DFT results

Compound & Case & Functional & Remark & Result \\
\hline
α-cristobalite SiO2(101) with 4.9 Si-CH3 per nm² & band of the symmetric C-H stretch of CH3 bonded to Si (8 modes per cell), A_cell = 1.6 nm² & GGA-PBEsol & - & avg. bond length (stretching bonds) 1.103 Å \\
bare monoclinic HfO2(-111) & band of the symmetric C-H stretch of CH3 bonded to N (one mode per cell) at the reacting site after the step SiMe3(NMe2) → SiMe3* + NMe2*, 1.3 nm² cell & rev-vdW-DF2 & the product may have lower forms & avg. bond length (stretching bonds) 1.109 Å \\
Ir(111), with a quarter layer of O in fcc hollows (2×2) & band of the antisymmetric Ir-O stretch of O bonded to three Ir (8 modes per cell), A_cell = 1.0 nm² & r²SCAN+rVV10 & - & avg. bond length (stretching bonds) 2.036 Å; interatomic force constant along the bond axis, from the Cartesian Hessian 9.2 eV/Å² \\
H/Si(001)-(2×1) (fully covered apart from the reacting sites) & band of the Ge-N stretch of NH2 bonded to Ge (mixed with the wag of NH2 bonded to Ge; the higher in wavenumber of 2 such; one mode per cell) at the reacting site after the step NH3(g) → NH2* + H* (at the two atoms of one dimer (bare Ge and bare Ge)), A_cell = 2.4 nm² & GGA-PBEsol & the product may have lower forms & avg. bond length (stretching bonds) 1.859 Å \\
H:Ge(001)-2×1 & band of the Ge-H stretch of GeH bonded to two Ge (one mode per cell) at the reacting site after the step H* + H* → H2(g) (with both atoms from the first of two neighbouring top atoms that aren't dimerised (GeH-H and GeH-H); each site atom also has an outer H), A_cell = 2.6 nm² & GGA-PBEsol & the product may have lower forms & avg. bond length (stretching bonds) 1.552 Å \\
OH-terminated α-Al2O3(0001) with 15.3 bridging OH nm⁻² & band of the Mo-O stretch of O bonded to Al and Mo (mixed with the bend of OH bonded to Mo; one mode per cell) at the reacting site after the step O-MoF5* + H2O → O-MoF4(OH)* + HF (earlier: MoF6 binds at O-H and loses F as HF), A_cell = 1.4 nm² & rev-vdW-DF2 & the product may have lower forms & avg. bond length (stretching bonds) 1.763 Å \\
amorphous Si2N2O with 1.7 NH2, 3.4 OH and 3.4 NH per nm² & band of the Si-O stretch of OH bonded to Si (the lower in wavenumber of 2 such; 2 modes per cell), 1.2 nm² cell & r²SCAN+rVV10 & one small patch, and a learned potential made the glass & avg. bond length (stretching bonds) 1.636 Å; interatomic force constant along the bond axis, from the Cartesian Hessian 25.5 eV/Å²; weight of the assigned motion in the band 51 % \\
bare Ru(0001) & band of the symmetric C-H stretch of CH3 bonded to O (one mode per cell) at the reacting site before the step OMe* + H* → MeOH (earlier: MeOH dissociates at a bond to H), 1.0 nm² cell & rev-vdW-DF2 & - & avg. bond length (stretching bonds) 1.102 Å \\
(111)-oriented bixbyite In2O3 with a hydroxylated surface (bridging OH: 3.4 nm⁻²) & band of the Hf-O stretch of O bonded to Hf and three In (mixed with the skeletal bend at In bonded to six O; one mode per cell) at the reacting site after the step O-H* + HfCl4 → O-HfCl3* + HCl, A_cell = 1.8 nm² & rev-vdW-DF2 & the product may have lower forms & avg. bond length (stretching bonds) 1.954 Å \\
β-Si3N4(0001) with 6.0 NH2 and 6.0 NH per nm² & band of the symmetric C-H stretch of CH3 bonded to O (one mode per cell) at the reacting site after the step N-H* + Hf(MeCp)2Me(OMe) → N-Hf(MeCp)2(OMe)* + CH4, 1.5 nm² cell & GGA-PBEsol & the product may have lower forms & avg. bond length (stretching bonds) 1.111 Å \\
AlN(0001) covered by 3/4 ML OH + 1/4 ML H2O at Al atop sites & band of the O-H stretch of weakly hydrogen-bonded OH bonded to Al (the lower in wavenumber of 2 such; 5 modes per cell), A_cell = 1.0 nm² & r²SCAN+rVV10 & the slab has an unscreened polarization field & avg. bond length (stretching bonds) 0.967 Å; hydrogen-bonded H···O separation 2.33 Å \\
clean Mo(110) & band of the Ti-Cl stretch of Cl bonded to Mo and Ti (one mode per cell) at the reacting site after the step TiCl4 → TiCl3* + Cl*, A_cell = 1.1 nm² & r²SCAN+rVV10 & the product may have lower forms & avg. bond length (stretching bonds) 2.316 Å; interatomic force constant along the bond axis, from the Cartesian Hessian 7.9 eV/Å²; weight of the assigned motion in the band 75 % \\